Task: estimate the PBEsol result for NaLiCdTiO4 (space group I-4).
Answer: electron effective mass m* 0.67 m₀

Task: estimate the HSE06 result for ZnPbSeTe (space group No. 156).
Answer: electron effective mass m* 0.62 m₀

Q: What does LDA give for YAsO3 (space group No. 160)?
A: The electron effective mass m* is 0.94 m₀.

Task: estimate the r2SCAN result for MgCaSrPSb (space group No. 36).
Answer: electron effective mass m* 0.34 m₀

Q: What does optB88-vdW give for Zn6Cd2S5Se3 (space group No. 156)?
A: The electron effective mass m* is 0.13 m₀.

Q: What does r2SCAN give for PdTl2O2 (space group No. 36)?
A: The electron effective mass m* is 0.41 m₀.

Q: What does HSE06 give for ZnAgCuGeS4 (space group No. 82)?
A: The electron effective mass m* is 0.20 m₀.

Task: estimate the rSCAN result for K4Fr2I4BrCl (space group No. 8).
Answer: electron effective mass m* 0.37 m₀

Q: What does LDA give for CdGe2ZnO4 (space group No. 6) (remark: doubtful: it relaxed to a cell whose proportions differ from the given one's by over 8%)?
A: The electron effective mass m* is 0.52 m₀.

Task: estimate the r2SCAN result for CdAg2SiSTe3 (space group No. 8).
Answer: electron effective mass m* 0.12 m₀

Q: What does MS0 give for PbRaLi2Se4 (space group No. 121)?
A: The electron effective mass m* is 0.45 m₀.

Q: What does LDA give for MgGa2SnN4 (space group I-42m)?
A: The electron effective mass m* is 0.15 m₀.

Q: What does HSE06 give for Ga2CaO4 (space group No. 4)?
A: The electron effective mass m* is 0.38 m₀.

Q: What does r2SCAN give for Cd2Cs2OSe2 (space group No. 12)?
A: The electron effective mass m* is 0.25 m₀.

Task: estimate the GLLB-SC result for TlYSSe (space group No. 187) (remark: doubtful).
Answer: electron effective mass m* 0.53 m₀

Q: What does AM05 give for KScHf2O6 (space group Imm2)?
A: The electron effective mass m* is 1.58 m₀.

Q: What does AM05 give for ZnCu2I4 (space group No. 111) (remark: doubtful)?
A: The electron effective mass m* is 0.25 m₀.

Q: What does WC give for SrPbF6 (space group Fm-3m)?
A: The electron effective mass m* is 0.94 m₀.

Task: estimate the r2SCAN result for Al5In2As4P3 (space group No. 160).
Answer: electron effective mass m* 0.34 m₀

Q: What does PBEsol give for AlCdAgSe3 (space group No. 8) (remark: doubtful: the gap is so narrow that the bands may be inverted)?
A: The electron effective mass m* is 0.07 m₀.

Task: estimate the r2SCAN result for MgMoO4 (space group I41/amd).
Answer: electron effective mass m* 1.61 m₀

Task: estimate the PBEsol result for HgZnCd3Se4Te (space group No. 8) (remark: doubtful: the gap is so narrow that the bands may be inverted).
Answer: electron effective mass m* 0.03 m₀

Task: estimate the HSE06+D3(BJ) result for Bi2Na2O2SSe (space group No. 99).
Answer: electron effective mass m* 0.26 m₀

Task: estimate the r2SCAN result for GaNaGe (space group No. 194).
Answer: electron effective mass m* 0.40 m₀